Computed values

Formula	Symmetry	System	Method	Volume [Å³/atom]
Pt₂AuCu	P4mm	-	DFT-PBEsol	14.6
Li2H6S3O	Cm	-	rVV10	13.8
PdGeS₄	P1̄	-	PET-OMAD-S+D3(BJ) (machine-learned potential)	17.6
LiThNTe	R3̄m	-	r²SCAN+D4	21.4
HfAuAl	F4̄3m	ε_biax = -0.5% in the (001) plane	PET-OMAD-S (machine-learned potential)	20.0
Y₂N	R3̄m	-	PBEsol+U	20.3
Sr₂BeAs₂	Cmc2₁	-	hybrid DFT (HSE06)	26.6
Sr₃BeN₂O	P4/mmm	-	DFT-PBEsol	16.9